First-principles data

Compound; Method; Remark; Result; observed
film of Cu(001) on rutile-type MgF2(101); r2SCAN+rVV10 with HSE06 band edges; -; Ec − EF at the interface 3.14 eV; -
Nb3Ga2–ZnO(10-10) interface; r2SCAN with HSE06 band edges; this method failed its lab check; "Ec − EF at the interface -0.03 eV; EF − Ev at the interface 2.53 eV"; -
monoclinic Zn3Mo2O9(001) covered by α-MoGe2(001); r2SCAN+rVV10 with HSE06 band edges; this method failed a lab check: a barrier's change between two metals on one substrate; "Ec − EF at the interface 1.26 eV; EF − Ev at the interface 3.14 eV"; -
CuAl2 on AlGaN2(000-1); r2SCAN with HSE06 band edges; this method failed its lab check; "Ec − EF at the interface 1.15 eV; EF − Ev at the interface 3.03 eV"; -
monolayer ZrS3 on Bi(01-12); r2SCAN+rVV10 with HSE06 band edges; this method failed a lab check: a barrier's change between two contacts, against spectra; "Ec − EF at the interface 0.113 eV; EF − Ev at the interface 1.911 eV"; -
PdIn–Ge(001) interface; r2SCAN with HSE06 band edges; this method failed its lab check; "Ec − EF at the interface 0.64 eV; EF − Ev at the interface 0.01 eV"; -
Ca–Si(001) interface; r2SCAN with HSE06 band edges; -; "Ec − EF at the interface 0.09 eV; EF − Ev at the interface 1.02 eV"; Ca on Si: Schottky barrier for electrons = 0.4 eV (300 K, n-type)
film of Sb(0001) on sinoite-type Si2N2O(110); r2SCAN+rVV10 with HSE06 band edges; -; Ec − EF at the interface 4.10 eV; -
YSe–BeTe(110) interface; r2SCAN with HSE06 band edges; this method failed its lab check; "Ec − EF at the interface 1.80 eV; EF − Ev at the interface 0.61 eV"; -
Ti2AlN–Ge(110) interface; r2SCAN with HSE06 band edges; this method failed its lab check; "Ec − EF at the interface 0.31 eV; EF − Ev at the interface 0.35 eV"; -
WSi2–Si(001) interface, with Ag segregation; r2SCAN with HSE06 band edges; this method failed its lab check; "Ec − EF at the interface 0.46 eV; EF − Ev at the interface 0.66 eV"; -
Hf5Si3 on Si(001), with segregated Au; r2SCAN with HSE06 band edges; this method failed its lab check; "Ec − EF at the interface 0.35 eV; EF − Ev at the interface 0.76 eV"; -
film of Ni(001) on B-type pentoxide-type Ta2O5(111); r2SCAN+rVV10 with HSE06 band edges; -; Ec − EF at the interface 1.07 eV; -
MgPd–H-terminated diamond(111) interface; r2SCAN with HSE06 band edges; this method failed its lab check; "Ec − EF at the interface 4.43 eV; EF − Ev at the interface 0.86 eV"; -
Fm-3m InTe(110) on F-43m DyNiSb(110); r2SCAN+rVV10 with HSE06 band edges; "this method failed a lab check: a barrier's change between two metals on one substrate; 4f levels left out"; "Ec − EF at the interface 0.07 eV; EF − Ev at the interface 0.36 eV"; -
tetragonal Cu2HgGeS4(001) covered by tetragonal HfSiS(001); r2SCAN+rVV10 with HSE06 band edges; this method failed a lab check: a barrier's change between two metals on one substrate; "Ec − EF at the interface 0.60 eV; EF − Ev at the interface 0.48 eV"; -